Calculated properties

C in Fd-3m, cubic, Be on a lattice site complexed with a lattice vacancy, spin-polarized, total moment 2 μB at charge state -2 and 1 μB at charge state -3 | r²SCAN (remark: an unsure charge correction; this method missed its lab check) | transition level above valence band (-2/-3): 4.35 eV | transition level below conduction band (-2/-3): 0.01 eV
O at an interstitial site in amorphous In-Zn oxide (In:Zn = 1:2 at. ratio), per-site values, averaged | r²SCAN (remark: a learned potential made the glass; not checked against measurements, and a related check on crystals missed) | transition level above valence band (0/-2): 0.37 eV
4H-SiC in P63mc, As on Si's site next to interstitial C, in its lowest form at each charge | DD-r²SCAN (remark: not checked against measurements) | transition level above valence band (0/-1): 2.32 eV | pressure coefficient of the transition level's height above the valence band (0/-1): 4 meV/GPa | pressure coefficient of the transition level's depth below the conduction band (0/-1): -1 meV/GPa
indium aluminum arsenide InAl3As4 in P-43m, cubic, Sn incorporated on the In sublattice, chemically ordered alloy | r²SCAN with HSE06 band edges (remark: this method missed its lab check) | transition level above valence band (+1/0): 1.97 eV | transition level below conduction band (+1/0): 0.18 eV
hafnium zirconium oxide HfZrO4 in Pc, monoclinic, Y incorporated on the Zr sublattice complexed with a vacant O site, chemically ordered alloy, most stable configuration at every charge state | r²SCAN (remark: one charge would lose its carrier to a band; not checked against measurements) | transition level above valence band (+2/+1): -0.15 eV | pressure coefficient of the transition level's height above the valence band (+2/+1): -5 meV/GPa | pressure coefficient of the transition level's depth below the conduction band (+2/+1): 18 meV/GPa
zinc blende InP, O incorporated on the P sublattice complexed with Si incorporated on the In sublattice, minimum-energy configuration at every charge state | HSE | transition level above valence band (+2/0): 0.76 eV | pressure coefficient of the transition level's height above the valence band (+2/0): -69 meV/GPa | pressure coefficient of the transition level's depth below the conduction band (+2/0): 158 meV/GPa
monoclinic HfO2, Mg incorporated on the Hf sublattice complexed with a H interstitial, spin-polarized, total moment 0 μB at charge state +1 and 1 μB at charge state 0 | DD-r²SCAN (remark: one charge is never the lowest (negative U)) | transition level above valence band (+1/0): 1.65 eV | transition level below conduction band (+1/0): 4.93 eV
MgAl2O4 spinel in Fd-3m, interstitial Ru | HSE (remark: a lower state may be missing; less sure for a partly filled d or f shell; a charge may not be stable; the host's gap may be too narrow; this method missed its lab check) | transition level above valence band (+2/+1): 5.00 eV | transition level below conduction band (+2/+1): 2.19 eV | transition level above valence band (+1/0): 5.22 eV | transition level below conduction band (+1/0): 1.96 eV
InAlP2 in P-4m2, Ta on Al's site | HSE (remark: spin-orbit coupling matters here, and is left out; less sure for a partly filled d or f shell) | transition level above valence band (+2/+1): 0.50 eV | transition level below conduction band (+2/+1): 1.77 eV | transition level above valence band (+1/0): 1.10 eV | transition level below conduction band (+1/0): 1.17 eV
Al7BN8 in Cm, K on B's site, an ordered alloy | DD-RSH-CAM | transition level above valence band (0/-1): 1.79 eV | transition level below conduction band (0/-1): 4.10 eV
alpha-quartz SiO2, Al incorporated on the Si sublattice complexed with B incorporated on the Si sublattice, minimum-energy configuration at every charge state | HSE (remark: the pair may not be bound; not checked against measurements) | transition level above valence band (-1/-2): 3.62 eV
Ge-I, Sb on a lattice site complexed with a lattice vacancy, minimum-energy configuration at every charge state | HSE (remark: the spin is unsure) | transition level above valence band (-1/-2): 0.42 eV | pressure coefficient of the transition level's height above the valence band (-1/-2): -2 meV/GPa | pressure coefficient of the transition level's depth below the conduction band (-1/-2): 53 meV/GPa
alpha-GaN, Cd incorporated on the Ga sublattice complexed with Fe incorporated on the Ga sublattice, minimum-energy configuration at every charge state | HSE (remark: the spin is unsure; its two charges lie on unlike sites or axes; not checked against measurements) | transition level above valence band (+1/0): 0.07 eV | pressure coefficient of the transition level's height above the valence band (+1/0): -2 meV/GPa | pressure coefficient of the transition level's depth below the conduction band (+1/0): 40 meV/GPa
beta-Si3N4, B incorporated on the Si sublattice complexed with a vacant N site, 3-coordinate N site, mean N–Si bond length 1.73 Å, spin-only moments 0 μB (charge 0) and 1 μB (charge -1) | r²SCAN (remark: one charge is never the lowest (negative U); this method missed its lab check) | transition level above valence band (0/-1): 4.17 eV | transition level below conduction band (0/-1): 0.82 eV
galena (PbS) in Fm-3m, Si on S's site | HSE (remark: spin-orbit coupling matters here, and is left out; this method missed its lab check) | transition level above valence band (-1/-2): 0.12 eV | transition level below conduction band (-1/-2): 0.69 eV
Si2CN4 in Aea2, orthorhombic, Ir incorporated on the Si sublattice | HSE (remark: spin-orbit coupling matters here, and is left out; less sure for a partly filled d or f shell; the host's gap may be too narrow) | transition level above valence band (+1/0): 1.40 eV | transition level below conduction band (+1/0): 4.38 eV | transition level above valence band (0/-1): 2.54 eV | transition level below conduction band (0/-1): 3.24 eV | transition level above valence band (-1/-2): 4.32 eV | transition level below conduction band (-1/-2): 1.47 eV
indium aluminum phosphide InAl3P4 in P-43m, cubic, Ni interstitial, chemically ordered alloy | r²SCAN with HSE06 band edges (remark: a lower state may be missing; less sure for a partly filled d or f shell; the host's gap may be too narrow) | transition level above valence band (+1/0): 0.82 eV | transition level below conduction band (+1/0): 1.58 eV
cuprite Cu2O, C incorporated on the Cu sublattice | r²SCAN with HSE06 band edges (remark: spin-orbit coupling matters here, and is left out) | transition level above valence band (+1/-1): 0.58 eV | transition level below conduction band (+1/-1): 1.45 eV
zincite (ZnO), In incorporated on the Zn sublattice complexed with a vacant O site, total spin moment of 0 μB in the +3 charge state and 1 μB in the +2 charge state, with a metastable structure in the +3 charge state | HISS (remark: one charge is never the lowest (negative U); the pair isn't bound at some charges; this method missed its lab check) | transition level above valence band (+3/+2): 1.01 eV | transition level below conduction band (+3/+2): 2.45 eV
bromellite (BeO), Pt incorporated on the Be sublattice | G₀W₀@r²SCAN + r²SCAN relaxation energies (remark: spin-orbit coupling matters here, and is left out; less sure for a partly filled d or f shell; the host's gap may be too narrow; not converged with the cell's size; not checked against measurements) | transition level above valence band (-1/-2): 6.65 eV
HfSiO4 in I41/amd, La on Hf's site next to Si on Hf's site, in its lowest form at each charge | r²SCAN (remark: the pair may not be bound; not checked against measurements) | transition level above valence band (-2/-3): 5.18 eV | pressure coefficient of the transition level's height above the valence band (-2/-3): 53 meV/GPa | pressure coefficient of the transition level's depth below the conduction band (-2/-3): -28 meV/GPa
cubic GaAs, Na incorporated on the Ga sublattice, spin-polarized, total moment 1 μB at charge state -1 and 0 μB at charge state -2 | r²SCAN (remark: this method missed its lab check) | transition level above valence band (-1/-2): 0.37 eV | transition level below conduction band (-1/-2): 0.59 eV
an adatom of Fe on free-standing monolayer h-BN | dielectric-dependent range-separated hybrid r²SCAN (remark: such values missed their lab check) | transition level above valence band (+1/0): 2.69 eV | transition level relative to the vacuum level (+1/0): -5.16 eV | transition level above valence band (0/-1): 6.50 eV | transition level relative to the vacuum level (0/-1): -1.35 eV
rhombohedral MoS2, Au incorporated on the Mo sublattice | r²SCAN+rVV10 with HSE06 band edges (remark: spin-orbit coupling matters here, and is left out; less sure for a partly filled d or f shell; a charge may not be stable) | transition level above valence band (-1/-2): 1.24 eV | transition level below conduction band (-1/-2): 0.19 eV
diamond cubic Si, Bi on a lattice site complexed with Zn on a lattice site, minimum-energy configuration at every charge state | DD-r²SCAN | transition level above valence band (0/-1): 0.29 eV | pressure coefficient of the transition level's height above the valence band (0/-1): -3 meV/GPa | pressure coefficient of the transition level's depth below the conduction band (0/-1): -14 meV/GPa
Ge adatom on free-standing monolayer 2H-MoTe2 | HSE (remark: the defect holds the carrier little better than the perfect sheet does; a charge is only barely stable; such values missed their lab check) | transition level above valence band (0/-1): 1.56 eV | transition level below conduction band (0/-1): 0.01 eV | transition level relative to the vacuum level (0/-1): -3.65 eV
rhombohedral perovskite LaAlO3, Bi incorporated on the Al sublattice | HSE (remark: spin-orbit coupling matters here, and is left out; r2SCAN misplaces the host's 4f levels; the host's gap may be too narrow) | transition level above valence band (+2/0): 2.96 eV | transition level below conduction band (+2/0): 2.51 eV
rutile GeO2, Mo incorporated on the Ge sublattice, spin-polarized, total moment 1 μB at charge state +1 and 2 μB at charge state 0 | HSE | transition level above valence band (+1/0): 2.46 eV | transition level below conduction band (+1/0): 1.31 eV
Ge4Se3S in P-1, triclinic, H incorporated on the Se sublattice, ordered alloy, Wyckoff position 2i, coordinated by 3 Ge at an average distance of 2.57 Å | HSE (remark: this method missed its lab check) | transition level above valence band (+1/-1): 0.63 eV | transition level below conduction band (+1/-1): 0.84 eV
hexagonal La2O3 in P-3m1, B on La's site | G₀W₀@r²SCAN + r²SCAN relaxation energies (remark: r2SCAN misplaces the host's 4f levels; the carriers may be the host's own; a charge may not be stable; the host's gap may be too narrow; the carriers probably lie mostly on the host's atoms; not converged with the cell's size; not checked against measurements) | transition level above valence band (+3/+2): 0.30 eV
YAl3N4 in Cm, Ag on Al's site, an ordered alloy, on the 2a site with 4 N neighbours at a mean 1.96 Å | DD-RSH-CAM (remark: less sure for a partly filled d or f shell) | transition level above valence band (+3/0): 1.29 eV | transition level below conduction band (+3/0): 2.97 eV | transition level above valence band (0/-1): 1.35 eV | transition level below conduction band (0/-1): 2.91 eV | transition level above valence band (-1/-2): 1.77 eV | transition level below conduction band (-1/-2): 2.49 eV
surplus Ni atom in BPSG with three B and two P atoms per 14 Si atoms, mean of per-cell minimum-energy sites | PBEsol on r²SCAN geometries (remark: not checked against measurements; the glass is a bond-switching model; this method may prefer other sites) | transition level above valence band (+1/0): 3.33 eV | transition level above valence band (0/-1): 3.64 eV